DFT results

| Compound | Symmetry | Theory | Result |
|---|---|---|---|
| A15 Nb3Rh | - | DFT-r2SCAN | density of electronic states g(E) within roughly 0.2 eV on either side of the Fermi level 0.657 states/eV per atom; Hill shear modulus 93.66 GPa; E_Hill 245.3 GPa; single-crystal elastic constant C11 400.6 GPa; single-crystal elastic constant C12 121.5 GPa; single-crystal elastic constant C44 71.35 GPa |
| Nb4Ru2Mo3 | P-3m1 | DFT-PBEsol | density of electronic states g(E) within roughly 0.2 eV on either side of the Fermi level 0.656 states/eV per atom |